Computed values

Crystal; Space group; Functional; ΔHf [eV/atom]
YAuS2; R-3m; hybrid DFT (HSE06); -1.5